Calculated properties

GeSi7O16 (P3121), at 600 K / r2SCAN / lattice heat conductivity: 2.4 W/m-K / monoisotopic lattice thermal conductivity: 2.4 W/m-K / lattice thermal conductivity of a polycrystal with 100 nm grains: 2.2 W/m-K / lattice contribution to the thermal diffusivity: 0.87 mm²/s / heat capacity at constant volume (C_v): 2.73 MJ/(m³ K) / heat-capacity-weighted anharmonic phonon linewidth as a percentage of frequency: 4.3
KGdTe4 (P4/nbm) / r2SCAN+rVV10 / shortest Te–Te distance: 2.80 Å / d_NN(Gd–Te): 3.22 Å / d_NN(K–Te): 3.60 Å
ZnInAlSe4 (I-4) / r2SCAN and r2SCAN+rVV10 / maximum polar LO phonon wavenumber: 385 cm-1
jadeite (NaAlSi2O6) (C2/c), 600 K / r2SCAN / cutoff frequency for 50% of the phonon heat transport in 100 nm grains: 126 cm-1 / cutoff frequency for 90% of the phonon heat transport in 100 nm grains: 531 cm-1
ZrBr2 (P-1) / HSE06 / ε_∞: 5.99 / refractive index n: 2.45 / optical birefringence: 0.332 / reflectance in the transparent region below the gap: 0.176 / α_e: 12.3 Å³ per formula unit
LiSr3IrO6 (C2/c) / r2SCAN and HSE06 / band center of the strongest IR absorption: 529 cm-1 / integrated IR intensity (strongest peak): 1204 km/mol / summed IR intensity ΣI_IR: 8150 km/mol / maximum polar LO phonon wavenumber: 693 cm-1
stillwellite-type PrGeBO5 (P31), at 300 K / r2SCAN / cubic anharmonicity of the forces at classical thermal amplitudes as a percentage of the harmonic term: 13 / percent of heat-carrying phonon scattering due to four-phonon processes: 9 / coherences' conductivity κ_C as a percentage of total lattice thermal conductivity: 13
CuAu-ordered GaAlN2, 300 K / r2SCAN / median phonon MFP for thermal transport: 330 nm / median phonon group velocity (heat-carrying modes): 5.1 km/s / median heat-carrier lifetime: 65 ps